Simulation summary

OFR2 predicts that Ag at the vanadium position (Ag(V)) in rutile VO2 (1 in 8) (remark: doubtful: it includes the strain energy of another functional's geometry) has a substitution energy E_sub of 6.1 eV.
SG4 gives ordered MoTe0.25S1.75 (R3m) (remark: doubtful: it includes the strain energy of another functional's geometry) a heat of formation of -0.9 eV atom⁻¹.
r²SCAN+SOC gives a neutral Ti-on-Ta antisite in TiTaSi (P31m) (27-atom cell, from the pure elements) (remark: doubtful: it includes the strain energy of another functional's geometry) a formation enthalpy of -0.4 eV.
r2SCAN predicts that Rb at the Ba position (RbBa) in BaFeO3 (Pm-3m) (1 in 7) has a DOS near EF (about ±0.4 eV) of 0.192 states/eV per atom, an electron spin polarization in an energy window around EF of 9.22 %, a total spin magnetic moment of the cell of 26.96 μB and a largest atomic spin magnetic moment of 3.367 μB.
HSE06 predicts that Sr at the vanadium position (Sr(V)) in VPd3 (Pm-3m) (1 in 8) (remark: doubtful: it includes the strain energy of another functional's geometry) has a substitution energy E_sub of -0.1 eV.
r2SCAN gives the (001) surface of CaCu2In (Pmma) (7.2 Å film) an average nearest-neighbor distance ⟨dNN⟩ of 2.648 Å, a film thickness (nucleus to nucleus) of 4.829 Å and a minimum distance between any two atoms of 2.495 Å.
r²SCAN+rVV10 predicts that a sheet of IrNiSe4 (C2/m) (3 layers) has a cleavage energy of 0.7 J m⁻².
r2SCAN predicts that Pb at the In position (PbIn) (site 1 of 2) in Sc2In3AlN6 (P2/m) (1 in 6) has a unit cell dimension a of 5.597 Å, a lattice parameter b of 3.224 Å, a c of 7.891 Å, a doped-site bond distance d_avg, averaged over the 6 nearest neighbours of 2.418 Å and a ΔV_atom/V_atom of 2.503 %.
r2SCAN gives I substituting for Te (site 2 of 7) in CdZn7SeTe7 (P1) (1 in 14) a theoretical widest band gap in the vicinity of the Fermi level of 1.453 eV and a theoretical highest occupied to lowest unoccupied eigenvalue gap of 0.000 eV.
PBEsol gives Se at the S position (SeS) (next to 5 Cd and 1 Sn) in Cd3SnS4 (P4/mmm) (1 in 16) a substitution energy E_sub of 0.2 eV.
r2SCAN predicts that a (010) slab of Ti2IrSi2 (C2/m) (7.7 Å film) has an average nearest-neighbor distance ⟨dNN⟩ of 2.418 Å, a film thickness (nucleus to nucleus) of 6.822 Å and a minimum distance between any two atoms of 2.279 Å.
revPBE0 gives Cd at the In position (CdIn) (site 2 of 2) in In2B5N7 (Cm) (16.7% Cd) (remark: doubtful: the cells may differ in a second way, such as a distortion that only some of them made, so their differences needn't come from the stated change) a theoretical widest band gap in the vicinity of the Fermi level of 1.146 eV.
r²SCAN+D3(BJ) predicts that GaAl2Te3 (C2/m) has a mean atomic volume of 31 Å³ per atom.
r²SCAN+SOC gives a neutral vacant Ta site (VTa) (17-fold site) in Ta3GeN (Cmcm) (30-atom cell) a DOS near EF (about ±0.4 eV) of 0.434 states/eV per atom.
PBEsol gives a (11-20) slab of ordered AlP0.2As0.2Sb0.6 (R3m) (4.2 Å film) a specific surface energy of 0.5 J m⁻².
N12 gives Se substituting for Cl (site 2 of 4) in AgCl (R3m) (1 in 16) (remark: doubtful: the moment doesn't fit the electron count, so bands are partly filled on this k-mesh) a total spin magnetic moment of the cell of 0.778 μB and a largest atomic spin magnetic moment of 0.226 μB.
MACE-MPA-0 (machine-learned potential) gives Sr4SiGeO8 (F222) a transverse sound velocity vt of the polycrystalline aggregate of 2.819 km s⁻¹ and an elastic Debye temperature θD of 371.4 K.
r²SCAN+D3(BJ) gives Sc8AsP3Se4 (R-3m) a DOS near EF (about ±0.4 eV) of 0.391 states/eV per atom.
r2SCAN predicts that Cu4ScInAl2S4Se4 (C2) has a mean atomic volume of 21 Å³ per atom.
r2SCAN predicts that Pb2Cd2S3Te (Cm) has a mean atomic volume of 26 Å³ per atom.
HSE06 gives U2Pt2In (P4/mbm) (remark: not the ground state) a DOS near EF (about ±0.2 eV) of 0.580 states/eV per atom, an electron spin polarization in an energy window around EF of -6.53 % and a largest atomic spin magnetic moment of 1.968 μB.
MACE-MPA-0 (machine-learned potential) gives La3Pt2Ge4 (C2/m) a heat of formation of -1.0 eV atom⁻¹.
TASK predicts that a two-dimensional crystal of HfSnS4 (Pmc21) (3 layers) has an electron affinity (EA) of 5.9 eV.
HSE06 gives a (100) slab of Sr2CoTcO6 (I4/m) (10.9 Å film) (remark: not the ground state) a theoretical band-gap energy of 1.3 eV.